Computed values

[PBE0] Al3AsPSb (space group C222_1, No. 20) (remark: doubtful: it includes the strain energy of another functional's geometry): energy of mixing from Al3As2Sb and Al3P2Sb in the I-4m2 structure = 0.504 meV/atom